First-principles data

Calculations on HfIrAg in Cmcm with DFT-PBEsol yield a lowest optical phonon at the zone centre (negative if imaginary) of 59.95 cm⁻¹. Calculations on Pt4NiAl2Si3 in Amm2 with HISS yield a theoretical band gap of 0.00 eV. With DFT-PBEsol, we obtain for YNiIn in P-62m (+1% biaxial strain in the (10-10) plane) a density of states within about 0.2 eV of the Fermi level of 0.811 states/eV per atom and a mean in-plane stress, positive in tension of 1.299 GPa. With DFT-r2SCAN, we obtain for ordered Mo3Sn0.5Ge0.5 in P4/mmm an elastic constant C33 of 274.6 GPa, an elastic constant C44 of 105.1 GPa, a Poisson's ratio (Hill average) of 0.394, a longitudinal speed of sound in a polycrystal of 5.483 km/s, a transverse speed of sound in a polycrystal of 2.294 km/s and an elastic Debye temperature of 306.9 K. Calculations on Sn7Ge6Si in R3m with DFT (LDA) yield a density of states within about 0.4 eV of the Fermi level of 0.087 states/eV per atom. Calculations on Ag2CdSnTe4 in I-42m with MGGAC yield a theoretical band gap of 0.78 eV. Calculations on BaMnWO6 in P312 with DFT-PBEsol (remark: without LO-TO splitting) yield a top optical phonon of 781 cm⁻¹. With r2SCAN+D3(BJ), we obtain for IrAsO2F6 in Cmmm (remark: doubtful) a hole mass (harmonic mean over directions) of 5.647 m_e. Calculations on BaScSiF in P4/nmm with B1WC yield a theoretical smallest direct gap of 1.591 eV. Calculations on MgSn3O4 in P4mm with DFT-HSE06 yield a theoretical smallest direct gap of 2.388 eV. Calculations on V3Ag in Pm-3m with DFT-r2SCAN yield a volume of 14.3 Å³ per atom. Calculations on ordered Mg0.25Cd0.25Hg0.5S in P3m1 with DFT-PBEsol yield an energy of formation of -0.59 eV per atom.